Simulation summary

According to PET-MAD-S 1.6 (machine-learned potential), AlPt$_5$ (Cmmm, no. 65) has a formation energy of -0.49 eV/atom.

According to MACE-MPA-0 (machine-learned potential), In$_5$As$_3$PSb (P1, no. 1) has a shear modulus (Hill average) of 20.41 GPa, a Young's modulus (Hill average) of 54.04 GPa, a highest zone-centre vibration of the computed cell of 296.1 cm⁻¹, an energy of mixing from In5As4Sb and In5P4Sb in the I-4 structure of -2.642 meV/atom, a Poisson's ratio (Hill average) of 0.324 and a Vickers hardness (empirical estimate) of 3.082 GPa.

According to rev-vdW-DF2, the ordered Ta$_{0.5}$Nb$_{0.5}$Mo(010) surface (Cmm2, no. 35) (film thickness 9.2 Å) has a work function of 4.82 eV.

At the SOGGA level, AlHf$_4$C$_2$Sb (P-6m2, no. 187) shows a density of states within about 0.4 eV of the Fermi level of 0.362 states/eV per atom.